Computed values

Task: estimate the rev-vdW-DF2 result for the decomposition of adsorbed Ni(CH₃C(O)CHC(CH₂)O) to an adsorbed Ni atom and adsorbed CH₃C(O)CHC(CH₂)O on the Al-terminated (101̄1) surface of Ni₂Al₃ (remark: the saddle is mainly another motion than the bond's breaking).
Answer: Ni–O distance in the transition state, breaking bond 2.12 Å, magnitude of the imaginary frequency at the transition state in the rigid-slab approximation 134 1/cm, net atomic Bader charges summed over the adsorbate in the transition state -3.33 e and ΔE_ZPE‡ for the forward reaction -0.02 eV